Se [C2/m, no. 12], pressurized to 6 GPa | LDA (remark: doubtful) | mean density of states in a window of roughly ±0.2 eV centred on EF 0.220 states/eV per atom
InAlCO [P3m1, no. 156], +1.2% equibiaxial strain in (0001) | WC (remark: doubtful: the average over energy may be far from the value at the Fermi level itself, and can even change the other way) | mean density of states in a window of roughly ±0.2 eV centred on EF 0.139 states/eV per atom
Pd3Cu3Sn2 [Pmm2, no. 25] | LDA | mean density of states in a window of roughly ±0.2 eV centred on EF 0.353 states/eV per atom
rutile WO2 [P42/mnm, no. 136] | revPBE | mean density of states in a window of roughly ±0.2 eV centred on EF 0.315 states/eV per atom
Sr2HfRuO6 [P4/mmm, no. 123], +1.5% equibiaxial strain in (110) | optB88-vdW | mean density of states in a window of roughly ±0.2 eV centred on EF 0.260 states/eV per atom | spin polarization near the Fermi level -60.82 % | maximum site-projected spin moment 1.326 μ_B
Hf2Ni2GeSi3 [Pm] | RPBE | mean density of states in a window of roughly ±0.2 eV centred on EF 0.504 states/eV per atom
shandite Co3In2S2 | RPBE | mean density of states in a window of roughly ±0.2 eV centred on EF 0.698 states/eV per atom
SnP3 [R-3m, no. 166] | PBEsol | mean density of states in a window of roughly ±0.2 eV centred on EF 0.236 states/eV per atom